First-principles data

formula & symmetry & functional & nearest-neighbour bond length d(Li–Te) [Å] & nearest-neighbour bond length d(Cr–Te) [Å] & nearest-neighbour bond length d(Rb–Te) [Å] \\
\hline
RbLiCrTe3 & P21/m & r²SCAN+rVV10 & 2.67 & 2.73 & 3.61 \\